DFT results

amorphous HfO2 with 6.7 OH per nm², surface Hf atom (bonded to 6 O and H; 3.0 Å below the adsorbate-free surface's top heavy atom) beside intact adsorbed SiH3Cl, coverage 0.84 per nm²; PBEsol ΔSCF on r2SCAN+rVV10 geometries (remark: its lab check passed, but had no case like this; one small patch, and a learned potential made the glass; at best metastable, as a reacted form is lower; less sure for a transition metal in a compound); hafnium 4f7/2 core-electron binding energy shift (ΔCEBE) from the same level in the substrate: 0.22 eV
pristine Al(111), Hf atom (bonded to 4 N, and to 2 Al of the surface) of intact adsorbed Hf(NEtMe)4, coverage 0.69 × 10¹⁴ cm⁻²; r2SCAN ΔSCF on r2SCAN+rVV10 geometries (remark: not checked against measurements; less sure for a transition metal in a compound); core-level Hf 4f7/2 binding-energy shift (relative to Hf bonded to 4 N in gaseous Hf(NEtMe)4, after adding the adsorbate-free surface's work function): -0.15 eV; initial-state part of the Hf 4f7/2 shift (relative to Hf bonded to 4 N in gaseous Hf(NEtMe)4, after adding the adsorbate-free surface's work function): 2.26 eV; final-state (screening) part of the Hf 4f7/2 shift (relative to Hf bonded to 4 N in gaseous Hf(NEtMe)4, after adding the adsorbate-free surface's work function): -2.41 eV
(0001) surface of β-Si3N4 with OH and NH coverages of 6.0 and 6.0 nm⁻², Hf atom (in C12H33HfN4; bonded to 4 N, and to O of the surface) of reacted Hf(NEtMe)4 (turned into C12H33HfN4 (with H from the slab, on O)), coverage 0.67 × 10¹⁴ cm⁻²; HSE06 ΔSCF on r2SCAN+rVV10 geometries (remark: not checked against measurements; the surface is metastable, as it has a lower form; other products may be lower; less sure for a transition metal in a compound); Hf 4f7/2 binding energy minus that of Hf coordinated to 4 N in gas-phase TEMAHf: 1.27 eV
C-type (bixbyite) In2O3(111) without adsorbates, Hf atom (bonded to 4 N, and to O of the surface) of intact adsorbed Hf(NMe2)4, coverage 0.56 × 10¹⁴ cm⁻²; PBEsol ΔSCF on r2SCAN+rVV10 geometries (remark: not checked against measurements; less sure for a transition metal in a compound); Hf 4f7/2 BE shift vs. Hf coordinated by 4 N in a free TDMAH molecule: 0.72 eV
amorphous SiO2 with 4.1 Si-CH3 per nm², Hf atom (bonded to 4 O, and to O of the surface) of intact adsorbed Hf(OEt)4, coverage 0.34 per nm²; r2SCAN ΔSCF on r2SCAN+rVV10 geometries (remark: not checked against measurements; one small patch, and a learned potential made the glass; less sure for a transition metal in a compound); core-level Hf 4f7/2 binding-energy shift (relative to Hf bonded to 4 O in gaseous Hf(OEt)4): -0.73 eV; initial-state part of the Hf 4f7/2 shift (relative to Hf bonded to 4 O in gaseous Hf(OEt)4): -0.12 eV; final-state (screening) part of the Hf 4f7/2 shift (relative to Hf bonded to 4 O in gaseous Hf(OEt)4): -0.61 eV
Si(111) with a full monolayer of OH in on-top sites, Hf atom (bonded to 4 Cl, and to 2 O of the surface) of intact adsorbed HfCl4, coverage 0.87 × 10¹⁴ cm⁻²; r2SCAN ΔSCF on r2SCAN+rVV10 geometries (remark: not checked against measurements; an idealized termination; less sure, as electrons probably drifted into a level that the hole pulls down; less sure for a transition metal in a compound); Hf 4f7/2 CLS relative to Hf coordinated to 4 Cl in an isolated HfCl4 molecule: -2.40 eV; final-state effect on the Hf 4f7/2 core-electron binding energy shift from Hf bonded to 4 Cl in gaseous HfCl4: -1.53 eV
hydroxylated monoclinic ZrO2(-111), with 4.5 bridging OH per nm², Hf atom (in C4H12HfN2; bonded to 2 N, and to 4 O of the surface) of the adsorbed product of the step O-H* + O-Hf(NMe2)3* → (O)2Hf(NMe2)2* + HNMe2 (earlier: Hf(NMe2)4 binds at O-H and loses NMe2 as HNMe2), coverage 0.75 per nm²; HSE06 ΔSCF on r2SCAN+rVV10 geometries (remark: not checked against measurements; the product may have lower forms; less sure for a transition metal in a compound); Hf 4f7/2 BE shift vs. Hf coordinated by 4 N in a free TDMAH molecule: -0.29 eV
pristine Ru(0001), Hf atom (bonded to H, 6 C and 2 Cl, and to 3 Ru of the surface) of intact adsorbed HfCp2Cl2, coverage 0.99 × 10¹⁴ cm⁻²; PBEsol ΔSCF on r2SCAN+rVV10 geometries (remark: not checked against measurements; partly dissociated, with a bond stretched by over 18%; less sure for a transition metal in a compound); core-level Hf 4f7/2 binding-energy shift (relative to Hf bonded to 2 Cl and 10 C in gaseous HfCp2Cl2, after adding the adsorbate-free surface's work function): -1.46 eV